First-principles data

Formula & Symmetry & Case & Theory & Remark & Result \\
\hline
C54 TiSi2 & Fddd & Y on Ti's site & DFT-PBEsol & not checked against measurements & change in defect formation energy at -1.5% volumetric strain under hydrostatic deformation 211 meV; change in defect formation energy at +1.5% volumetric strain under hydrostatic deformation -206 meV; formation energy relative to the unstrained crystal at -2% biaxial strain in the (001) plane 436 meV; formation energy relative to the unstrained crystal at +2% biaxial strain in the (001) plane -399 meV; strain-induced shift in formation energy, uniaxial stress along [100], ε = -1% 96 meV; strain-induced shift in formation energy, uniaxial stress along [100], ε = +1% -95 meV \\
Al & #225 & in biaxial tension in (110), equal strains in the plane, free along its normal & DFT-r2SCAN & - & d(Al–Al) of the most stretched bond at a biaxial strain of 0% 2.820 angstrom; d(Al–Al) of the most stretched bond at a biaxial strain of 0.8% 2.843 angstrom; d(Al–Al) of the most stretched bond at a biaxial strain of 2% 2.876 angstrom; d(Al–Al) of the most stretched bond at a biaxial strain of 4% 2.933 angstrom; d(Al–Al) of the most stretched bond at a biaxial strain of 6% 2.989 angstrom; d(Al–Al) of the most stretched bond at a biaxial strain of 8% 3.046 angstrom \\
reaction AlCpCl2* → AlCpCl* + Cl* on Al/Rh-terminated RhAl(110) & - & - & RPBE//rev-vdW-DF2 & this method puts whole depositions too far uphill & reaction energy E$_{rxn}$, non-interacting separate adsorbates -0.05 eV \\
formation of C3H5⁻ (allyl anion) and neutral Mg by DEA to gaseous Mg(allyl) & - & - & CCSD(T)//ωB97X-D3(BJ) & not checked against measurements & thermochemical reaction threshold ΔE(0 K) 0.10 eV \\
cleavage by F⁻ in water of the Si–N bond of a corner Si(OH)-NH unit in the silicon nitride cage cluster Si$_4$(NH)$_6$ with its remaining corners capped by H & - & 3 further explicit waters, etchant at 1 mol/L, associative path & ωB97M-V/C-PCM//B3LYP-D4 & this method missed its lab check & Gibbs energy change ΔG for forming the prereaction complex from the separated reactants at 25 °C 14.6 kJ/mol; ΔG‡(TS1) vs. separated reactants (Si–F formation, 25 °C) 49.4 kJ/mol; relative Gibbs energy of intermediate 1 (adduct, 25 °C, separated reactants = 0) 35.1 kJ/mol; ΔG(separated reactants → TS2) at 25 °C (H transfer) 59.0 kJ/mol; G$_{rel}$ of intermediate 2 (adduct, 25 °C, reference: reactants at infinite separation) 42.2 kJ/mol; ΔG(separated reactants → Si-N cleavage TS3) at 25 °C 47.0 kJ/mol \\
adsorbate cyclo[CCCH$_2$CH$_2$CHCHCHCH$_2$] on an IrAl(110) slab with Al and Ir both in the terminating layer & - & - & optB88-vdW//rev-vdW-DF2 & the same calculation in rev-vdW-DF2 missed its lab check & formation energy referenced to gas-phase CH$_4$ and H$_2$ 7.45 eV \\
monoclinic HfO$_2$($\bar{1}$11) hydroxylated to 2.3 bridged and 2.3 terminal OH groups/nm² & - & Hf atom (in C4H11HfN2; bonded to 2 N and C, and to 2 O of the surface) of the adsorbed product of the step O-Hf(NMe2)3* → O-Hf(NMe2)(NMeCH2)* + HNMe2 (earlier: Hf(NMe2)4 binds at O-H and loses NMe2 as HNMe2), coverage 0.76 per nm² & HSE06 ΔSCF on r2SCAN+rVV10 geometries & not checked against measurements; the product may have lower forms; less sure for a transition metal in a compound & shift of the Hf 4f7/2 core-electron binding energy (CEBE) from that of Hf bonded to 4 N in an isolated Hf(NMe2)4 molecule 0.22 eV \\
amorphous 1:1:4 indium-gallium-zinc oxide & - & O atom (bonded to 1 In, 1 Ga and 2 Zn; 3.04 Å from the defect) at an O vacancy holding one H (charge -1; as H on metal; the missing O was bonded to 1 In and 3 Zn; nearest metals Zn at 1.6 Å, Zn at 1.8 Å, In at 2.0 Å, Zn at 2.1 Å and Zn at 3.5 Å) & HSE06 on r2SCAN geometries & such values missed their lab check; a learned potential made the glass; it may ionize in a larger cell; metals trap two of the electrons, and in HSE06 such forms are almost never as stable as charge +1; the sign means little, as η is near 1 & ¹⁷O quadrupole coupling C_Q (eQV_zz/h) -1.87 MHz \\
CH$_2$C(CH$_2$)NH$_2$ adspecies on the Si termination of NiSi$_2$(111) & - & - & rev-vdW-DF2 & - & nearest-neighbour C_ads–Si_surf distance 2.03 angstrom; intramolecular C–C bond length of the adsorbed species 1.46 angstrom; C-N bond length of the adsorbed species 1.34 angstrom \\
amorphous 1:3:2 indium-gallium-zinc oxide & - & Ga atom (bonded to 4 O at 1.79 to 1.84 Å), defect-free, quenched sample 5 & DFT-r2SCAN & such values missed their lab check; a learned potential made the glass & ⁷¹Ga quadrupole coupling constant (C_Q) 11.3 MHz; η (EFG) 0.43 \\
the reaction Ir(cod)(Cp)* + O* → Ir(Cp)* + cyclo[CH(O)CH2CH2CHCHCH2CH2CH]* on Ir(211) & - & cod: 1,5-cyclooctadiene & harmonic transition-state theory on RPBE//rev-vdW-DF2 & a much lower path may exist; only an estimate, as no saddle converged & base-10 logarithm of the per-site forward rate constant in s⁻¹ at 200 °C and unit coverages -41.2; base-10 logarithm of the per-site forward rate constant in s⁻¹ at 300 °C and unit coverages -31.8; base-10 logarithm of the per-site forward rate constant in s⁻¹ at 400 °C and unit coverages -25.2; base-10 logarithm of the per-site reverse rate constant in s⁻¹ at 300 °C and unit coverages -49.4 \\
otherwise H-covered Si(001)-2×1 & - & reaction SiF4(g) → SiF3* + F* (dissociative adsorption) at the two atoms of one dimer (bare Si and bare Si), 2.36 nm² cell & r2SCAN+rVV10 & - & length of the new Si-Si bond in the product 2.32 Å; d(F–Si) of the new bond in the product 1.61 angstrom \\